Computed values

| compound | case | functional | remark | log₁₀(r(TiSi2(001))/r(HfO2)), T = 150 °C | log₁₀(r(TiSi2(001))/r(HfO2)), T = 250 °C |
|---|---|---|---|---|---|
| bare C54-TiSi2(001) versus amorphous HfO2 with 6.7 OH per nm² | initial uptake of tetrakis(dimethylamido)hafnium after the inhibitor butylphosphonic acid (100 Pa; a full layer wherever it stays), precursor at 10 Pa | transition-state theory on rev-vdW-DF2//r2SCAN+rVV10 (no better than guessing on published processes) | this method missed its lab check on sticking probabilities; first steps on ideal surfaces, not a film's selectivity; one patch of a glass that a learned potential made; the slab has a lower form; this approach missed its lab check on selectivity; uptake on HfO2 is rough; uptake on TiSi2(001) is rough | 2.4 | 2.1 |